Calculated properties

## hexagonal LaRh6Si4 (space group P-6m2)
DFT (r2SCAN) results
ΔH_f: -1.03 eV per atom

## Rh4GaGe3 (space group R3)
r²SCAN+rVV10 results
plasma frequency along the a axis: 2.98 eV
Drude plasma frequency for E ∥ b: 2.98 eV
c-axis plasma frequency: 3.02 eV
maximum plasma frequency over all directions: 3.02 eV

## hexagonal Na6P4W (space group P63mc)
phonons at Γ and the response to a field (r²SCAN) results
static permittivity entered in the AMSET transport calculation: 9.5
effective PO phonon energy ħω_PO: 31 meV

## monoclinic Ag3BiTe4 (space group C2/m)
r²SCAN+rVV10, with independent particles results
k (film, λ = 248 nm): 2.07
film refractive index at 248 nm: 1.27

## LiHgVO4 (space group P-421m)
r²SCAN+rVV10 results
ΔH_f: -1.95 eV per atom

## Tl2SrSe2 (space group P-3m1)
DFT (r2SCAN) results
calculated density: 6.53 g cm⁻³
cohesive energy (E_coh): 3.41 eV per atom

## orthorhombic Ho2Mg3Ni2(010) surface (space group Cmmm), NSP calculation
DFT (r2SCAN) results
γ_surf: 0.87 J/m²

## monoclinic B2Pt5(311) surface (space group C2/c)
DFT (r2SCAN) results
γ_surf: 1.47 J/m²

## tetragonal AlInS4Zn (space group I-4)
r²SCAN+rVV10 results
modulus of rigidity: 25 GPa
modulus of elasticity: 64 GPa

## trigonal neodymium oxyselenide (space group P-3m1)
r²SCAN, of the electrons alone, at long wavelengths results
n_max − n_min: 0.015
optical refractive index: 2.281

## La3YO (space group Pm-3m)
r²SCAN+rVV10 results
modulus of rigidity: 31 GPa
modulus of elasticity: 77 GPa

## monoclinic Ba2BiO6Pb (space group C2/m)
Meep, on r²SCAN results
dense-line contrast of the mask: 100 %
reticle-induced offset in best focus between two pitches: 16.0 nm

## orthorhombic AlBeNa3O8Si2(011) surface (space group P21212)
DFT (r2SCAN) results
γ_surf: 1.11 J/m²

## perovskite O3VY (space group Pnma)
r²SCAN+rVV10 results
K_0: 204 GPa

## hexagonal C3N3RhSr3 (space group P63/m)
perturbation theory (r²SCAN) results
clamped-ion permittivity ε_∞ used for AMSET transport calculations: 5.4

## tetragonal AlGeV6 (space group P4/mmm)
DFT (r2SCAN) results
volume per atom: 13.9 Å³/atom